Computed values

[DFT-HSE06] Ag2CdSiSe3Te [Cm], ε_biax = -1.5% in the (100) plane: first-shell Ag bond distance (max.) = 2.786 angstrom, relative change in the (100) interplanar spacing = 1.372 %
[DFT-r2SCAN] AuAg2 intermetallic [C2/m], ε_biax = -1.5% in the (001) plane: first-shell Ag bond distance (max.) = 2.944 angstrom, relative change in the (001) interplanar spacing = 1.891 %
[DFT-r2SCAN] Ba2Cu3AgO4 [C2/m], +1% uniaxial strain along [010]: first-shell Ag bond distance (max.) = 2.091 angstrom, mean lateral strain ε_lat = -0.255 %
[DFT-r2SCAN] CsKAg2O4 [C2], -3% biaxial strain in the (001) plane: first-shell Ag bond distance (max.) = 2.017 angstrom, relative change in the (001) interplanar spacing = 0.967 %
[DFT-r2SCAN] Sr2Ag2AsPO8 [Amm2], +1% axial strain in the [010] direction: first-shell Ag bond distance (max.) = 2.557 angstrom, mean lateral strain ε_lat = -0.270 %
[DFT-r2SCAN] CaAg3Ga2 intermetallic [Cmmm], ε_biax = -2% in the (001) plane: first-shell Ag bond distance (max.) = 3.353 angstrom, relative change in the (001) interplanar spacing = 1.241 %
[DFT-r2SCAN] CaAg2 intermetallic [Imma], ε_biax = +1.5% in the (010) plane: first-shell Ag bond distance (max.) = 3.464 angstrom, relative change in the (010) interplanar spacing = -1.406 %
[DFT-r2SCAN] SrAgIn intermetallic [Imm2]: first-shell Ag bond distance (max.) = 3.598 angstrom
[DFT-r2SCAN] IrAgCu3 intermetallic [Cm], ε_biax = +2.4% in the (001) plane: first-shell Ag bond distance (max.) = 2.745 angstrom, relative change in the (001) interplanar spacing = -1.875 %
[DFT-r2SCAN] Ag4AuSn intermetallic [C2], -3.6% axial strain in the [001] direction: first-shell Ag bond distance (max.) = 3.011 angstrom, mean lateral strain ε_lat = 1.539 %
[DFT-r2SCAN] Cu2Au2Ag [C2/c], -0.75% biaxial strain in the (001) plane: first-shell Ag bond distance (max.) = 2.858 angstrom, relative change in the (001) interplanar spacing = 0.840 %
[DFT-PBEsol] cesium silver tantalum selenide Cs2AgTaSe4 [Fddd]: first-shell Ag bond distance (max.) = 2.613 angstrom